r2SCAN gives interstitial C in Al$_7$BN$_8$ (Cm, monoclinic) (ordered alloy) a shortest C–N separation, defect charge +1 of 1.27 Å.

r2SCAN gives an In atom (bonded to 6 O; 3.92 Å from the defect) at interstitial H (charge -1; as a hydroxyl; nearest metals Ga at 2.3 Å, Ga at 2.4 Å, In at 2.8 Å, In at 3.0 Å and In at 3.1 Å) in In-Ga-O in the amorphous phase (In:Ga at. ratio 3:1) (remark: not checked against measurements; a learned potential made the glass; it may ionize in a larger cell; metals trap two of the electrons, and in HSE06 such forms are almost never as stable as charge +1; without the cell's charged background, about 0.2 eV higher per unit of positive charge; with the core hole its sign may differ) an initial-state In 1s binding energy relative to the average for indium in the defect-free film of -0.04 eV and an initial-state In 1s core-level shift (CLS) from the same atom's binding energy in the pristine structure of -0.03 eV.

r2SCAN gives a Ga atom (bonded to 4 O; 3.41 Å from the defect) at an O vacancy with one H 2.4 Å away (charge -1; as H on metal; the missing O was bonded to 3 In and 1 Ga; the metals nearest to the vacant site are Ga at 1.4 Å, In at 1.9 Å, In at 2.1 Å, In at 2.5 Å and Ga at 3.4 Å) in InGaZnO$_4$ (amorphous) (remark: such values missed their lab check; a learned potential made the glass; it may ionize in a larger cell; metals trap two of the electrons, and in HSE06 such forms are almost never as stable as charge +1) a C_Q (e²qQ/h) of ⁷¹Ga of 15.5 MHz and an asymmetry η$_Q$ of the quadrupole coupling tensor of 0.59.

HSE06 at r2SCAN's lattice predicts that Ta on Hf's site next to interstitial H in HfO2 (Pca21) (charge -2, C1 symmetry, local vibrational mode: the 3rd highest of 3) has a harm. freq. of 880 cm⁻¹.